Computed values

r2SCAN gives CuBaSe2 (P4/nmm) an average volume per atom of 26.6 Å^3/atom. r2SCAN gives Ga6Au2Pd (I4/mmm) an average volume per atom of 18.4 Å^3/atom. r2SCAN predicts that PbTa2O6 (P4/mmm) has an average volume per atom of 13.8 Å^3/atom. r2SCAN predicts that ordered W0.5Mo0.5F3 (P31c) has an average volume per atom of 14.0 Å^3/atom.